Computed values

rev-vdW-DF2 run on reaction Ir(C2H4)2(Cp)* → Ir(C2H4)2* + (Cp)* on Ir(111) precovered with 5.6 NH per nm², lateral cell area: 1.61 nm² (remark: counts from the reactant's rearranged layer; the search may have missed a lower arrangement of the layer; a lower path, on which other bonds change too, may exist; the saddle is mainly another motion than the bond's breaking) finished: Ir-C distance in the transition state (breaking bond) = 2.20 Å, magnitude of the transition state's imaginary frequency (rigid slab) = 36 cm-1, net Bader charge on the adsorbate in the transition state = -0.01 e, zero-point correction to the forward barrier = -0.06 eV